[WC] GaAl2As3 [C2/m], neutral As-on-Al antisite, 30-atom cell, from the pure elements (remark: doubtful: it includes the strain energy of another functional's geometry): defect formation enthalpy ΔHf = 0.86 eV
[r2SCAN+rVV10] Nb2VCN2 [I4/mmm], neutral C vacancy, 30-atom supercell, referenced to the pure elements (remark: doubtful: it includes the strain energy of another functional's geometry): defect formation enthalpy ΔHf = -0.03 eV
[GGA-PBE] InGaPSb [R3m], neutral P antisite on the Sb site, 28-atom supercell, referenced to the pure elements: defect formation enthalpy ΔHf = -0.61 eV
[vdW-DF-C09] HfTi3Si8 [Amm2], neutral Ti vacancy (site 2 of 2), 36-atom supercell, referenced to the pure elements (remark: doubtful: it includes the strain energy of another functional's geometry): defect formation enthalpy ΔHf = 3.02 eV
[SCAN] SnGe [R-3m], neutral Sn antisite on the Ge site, 28-atom simulation cell, Sn-rich chemical potentials (remark: doubtful: it includes the strain energy of another functional's geometry): defect formation enthalpy ΔHf = 0.02 eV
[GGA-PBEsol] Ge5SiC2 [P3m1], neutral C vacancy (site 2 of 2), 32-atom supercell, referenced to the pure elements (remark: doubtful): defect formation enthalpy ΔHf = -2.06 eV
[DFT-LDA] BiSbSeTe2 [P1], neutral Bi-on-Se antisite (3-fold site), 30-atom cell, from the pure elements (remark: doubtful: it includes the strain energy of another functional's geometry): defect formation enthalpy ΔHf = 0.87 eV
[DFT-LDA] HfGe2SiO8 [P2], neutral Ge vacancy (site 1 of 2), 24-atom supercell, referenced to the pure elements (remark: doubtful: it includes the strain energy of another functional's geometry): defect formation enthalpy ΔHf = 11.22 eV
[r2SCAN+rVV10] Si3GeO8 [P1], neutral Ge antisite on the Si site (site 2 of 3), 24-atom supercell, referenced to the pure elements: defect formation enthalpy ΔHf = 3.85 eV
[MACE-MPA-0 (machine-learned potential)] Ta2NbN3 [R32], neutral N vacancy, 24-atom supercell, referenced to the pure elements: defect formation enthalpy ΔHf = 3.47 eV
[GGA-PBE] wurtzite indium monophosphide [P63mc], neutral In vacancy, 36-atom simulation cell, In-rich chemical potentials (remark: doubtful): defect formation enthalpy ΔHf = 4.12 eV
[SCAN] Rh2Bi [Fm-3m], neutral Rh interstitial, 24-atom simulation cell, Rh-rich chemical potentials (remark: doubtful: it includes the strain energy of another functional's geometry): defect formation enthalpy ΔHf = 0.06 eV